Simulation summary

When La2CdPbO4Br2 in Amm2 is calculated with PBEsol, the formation energy per atom is -2.21 eV per atom.

When C1 Pb1 Si4 in Imm2 is calculated with PBEsol, the formation energy per atom is 0.48 eV per atom.

When Cd1 Na2 O4 Sn1 in I-4 is calculated with LDA (remark: doubtful: it includes the strain energy of another functional's geometry), the formation energy per atom is -1.66 eV per atom.

When Al1 V1 in Cmcm is calculated with PBEsol, the formation energy per atom is -0.12 eV per atom.

We ran r2SCAN on Nb1 Pt1 Rh2 in P4/mmm and found that its formation energy per atom is -0.65 eV per atom.

When Ga4 H4 S3 Te1 in P1 is calculated with rMS-RPBEl (remark: doubtful: it includes the strain energy of another functional's geometry), the formation energy per atom is -0.31 eV per atom.

We ran r2SCAN on Al1 In2 S2 Se2 in C2/m and found that its formation energy per atom is -0.72 eV per atom.

We ran r2SCAN+rVV10 on Ge1 In4 O14 Si3 in Pm and found that its formation energy per atom is -2.32 eV per atom.

We ran PBEsol on As4 Ge1 Hg2 Si1 in I-4 and found that its formation energy per atom is 0.01 eV per atom.

We ran PET-OMat-S (machine-learned potential) on Al1 Hf1 Si1 in P3_212 and found that its formation energy per atom is -0.30 eV per atom.

We ran HSE06 on Ga1 P1 in P-6m2 (remark: doubtful: it includes the strain energy of another functional's geometry) and found that its formation energy per atom is 0.16 eV per atom. Experimentally, Ga1 P1 (sphalerite, F-43m) has a formation enthalpy of -24.4 kcal/mol (298 K, dissociation pressure).

When Ba1 K1 Sb1 in P4/nmm is calculated with PET-OMat-S (machine-learned potential), the formation energy per atom is -0.70 eV per atom.

When Ca1 Ir1 Pd1 in Imma is calculated with PET-OMAD-S (machine-learned potential), the formation energy per atom is -0.51 eV per atom.

When CaLa2Cu in R-3m is calculated with r2SCAN+rVV10 (remark: doubtful: it includes the strain energy of another functional's geometry), the formation energy per atom is 0.09 eV per atom.

When Ga1 Rb1 Te2 in I4/mcm is calculated with SevenNet-0 (machine-learned potential), the formation energy per atom is -0.72 eV per atom.

We ran PBEsol on Sc1 Ti3 in Cmcm and found that its formation energy per atom is 0.05 eV per atom.